ionizing collision of an electron with a free CrOCl₃ molecule producing CrCl₃ + O⁺ + 2e by ωB97M-V//ωB97X-D3(BJ) (remark: not checked against measurements; unsure, as CCSD(T) disagrees) -> Eth (thermochemical, 0 K) 17.32 eV
hexagonal lanthana, antimony incorporated on the lanthanum sublattice, lowest-energy structure taken separately for each charge by HSE06 (remark: not checked against measurements) -> variation in defect formation energy with Fermi level at the top of the valence band, charge state +2, isotropic volume change of -1.5% 12 meV, variation in defect formation energy with Fermi level at the top of the valence band, charge state +2, isotropic volume change of +1.5% -25 meV, formation energy at -2% (001) biaxial strain relative to the unstrained crystal, charge state +2, Fermi level at the valence band maximum -230 meV, formation energy at +2% (001) biaxial strain relative to the unstrained crystal, charge state +2, Fermi level at the valence band maximum 323 meV, strain-induced shift in formation energy for the lowest-energy defect orientation, uniaxial stress along [100], -1% strain, q = +2, EF = E_VBM 35 meV, strain-induced shift in formation energy for the lowest-energy defect orientation, uniaxial stress along [100], +1% strain, q = +2, EF = E_VBM 41 meV
dissociative electron capture by gaseous CF₃OH to give CF₃O⁻ and atomic hydrogen, parent molecule: trifluoromethanol by CCSD(T)//ωB97X-D3(BJ) (remark: not checked against measurements) -> Eth (thermochemical, 0 K) 0.59 eV
gaseous CuCl(py), name: chloro(pyridine)copper by ωB97X-D3(BJ) -> zero-point vibrational energy 2.532 eV
HfO2 on Ga-terminated GaAs(001), As atom (bonded to 4 Ga at 2.45 to 2.46 Å; 7.6 Å into the GaAs from the interface) in a stack by HSE06 (remark: one small model of the interface) -> ground-state As partial charge from intrinsic atomic orbitals -0.08 e
gallium-doped Al₀.₇₅Sc₀.₂₅N, hexagonal BN-like polymorph with planarity enforced, 8.33% cation-site doping, fully relaxed, single Al₃₂Sc₁₂Ga₄N₄₈ SQS by PBEsol -> unit-cell parameter a 3.404 Å, c 4.273 Å
the gas-phase ion-pair formation e⁻ + SnEtCl → SnEt⁺ + Cl⁻ + e⁻ by r2SCAN-D4//ωB97X-D3(BJ) (remark: not checked against measurements) -> Eth (thermochemical, 0 K) 7.24 eV
monoclinic ordered Sc₀.₁₂₅Al₀.₈₇₅N in Cm, no. 8, cobalt incorporated on the aluminum sublattice, chemically ordered alloy, 2a site, 4 N neighbors, mean bond length 1.91 Å by r²SCAN -> net atomic charge of Co from Bader analysis, defect charge state +1 1.44 e, net atomic charge of Co from Bader analysis, defect charge state 0 1.32 e, net atomic charge of Co from Bader analysis, defect charge state -1 1.07 e, net atomic charge of Co from Bader analysis, defect charge state -2 0.63 e